DFT results

NbW3Mo2 in Imma
functional: HISS
mean density of states in a window of roughly ±0.4 eV centred on EF: 0.306 states/eV per atom

YLuCu4O8 in I-4
functional: BEEF-vdW
mean density of states in a window of roughly ±0.4 eV centred on EF: 0.361 states/eV per atom
spin polarisation in the vicinity of the Fermi level: 35.60 %
max. atomic spin moment ms: 0.255 μB

Ge7Si6C3 in R3m, substitutional As impurity at the Ge site (site 1 of 7), 14.3% As
functional: BLYP
mean density of states in a window of roughly ±0.4 eV centred on EF: 0.168 states/eV per atom

Sc6PtSe5 in C2/m
functional: GGA-PBEsol
mean density of states in a window of roughly ±0.4 eV centred on EF: 0.477 states/eV per atom
Voigt–Reuss–Hill shear modulus: 48.94 GPa
Young's modulus E in the Hill approximation: 122.8 GPa
Voigt-Reuss-Hill Poisson ratio ν_VRH: 0.254
longitudinal acoustic velocity (polycrystalline average): 4.974 km s⁻¹
speed of sound (shear waves, polycrystal): 2.855 km s⁻¹